Calculated properties

BiLaO6Pt (space group P312, trigonal) was studied in DFT (PBEsol), where its bulk modulus equals 132 GPa.
CdMgSb4Si2 (space group I-4, tetragonal) was studied in Hartree-Fock, where its bulk modulus equals 52 GPa.
BaMg2InGa (space group I4mm) was studied in PET-MAD-S 1.6 (machine-learned potential), where its bulk modulus equals 35 GPa.
Within DFT (PBEsol), Ga3AlAsSb3 (space group Pmm2) is found to have a bulk modulus of 56 GPa.
BaS4Sr3 (space group Cmmm, orthorhombic) was studied in PET-OMat-S+D3(BJ) (machine-learned potential), where its bulk modulus equals 49 GPa.
Within PET-MAD-S 1.6 (machine-learned potential), LaScSe2 (space group R3m, rhombohedral) is found to have a bulk modulus of 76 GPa.
IrRhCuGa (space group F-43m) was studied in PET-OMAD-S (machine-learned potential), where its bulk modulus equals 220 GPa.
RuCu4 (space group I4/mmm) was studied in DFT (PBEsol), where its bulk modulus equals 196 GPa.
Within DFT (r2SCAN), stannite Cu2CdSiTe4 (space group I-42m) is found to have a bulk modulus of 61 GPa.
HfN6TaZr4 (space group P3m1, trigonal) was studied in DFT (PBEsol), where its bulk modulus equals 281 GPa.
Within PET-OMAD-S (machine-learned potential), ScCuSe2 (space group C2/m) is found to have a bulk modulus of 60 GPa.
Within PET-OMAD-S (machine-learned potential), Al2GaN3 (space group Cmc21, orthorhombic) is found to have a bulk modulus of 191 GPa.
F3SSe2Y3 (space group R32, rhombohedral) was studied in SevenNet-l3i5 (machine-learned potential), where its bulk modulus equals 93 GPa.
S5SeSn3 (space group R3, rhombohedral) was studied in rVV10, where its bulk modulus equals 36 GPa.
Within DFT (PBEsol), Cu2MgS2Se2Si (space group Fmm2, orthorhombic) is found to have a bulk modulus of 75 GPa.
Within hybrid DFT (HSE06), Ag2MgSc3 (space group P4/mmm, tetragonal) is found to have a bulk modulus of 66 GPa.